DFT results

K2Li2SnSe4 (C2/m) was studied in GGA-PBEsol, where its electron band mass equals 0.16 mₑ. Within r2SCAN-L, HfTi3Si2C6 (P3m1) (remark: doubtful) is found to have an electron band mass of 0.80 mₑ. Ag2HfSe3 (Imm2) was studied in TPSS, where its electron band mass equals 0.29 mₑ. In3Ga3AlP7 (R3m) was studied in r²SCAN, where its electron band mass equals 0.13 mₑ. MgIn2GeO6 (R-3) was studied in GGA-PBEsol, where its electron band mass equals 0.23 mₑ. Zn2SiSeS3 (P1) was studied in HSE, where its electron band mass equals 0.24 mₑ. Within HSE06+D3(BJ), HfSnSSe3 (Cm) (remark: doubtful) is found to have an electron band mass of 0.38 mₑ. Within r²SCAN, Al3AsSb2 (I-4m2) is found to have an electron band mass of 0.18 mₑ.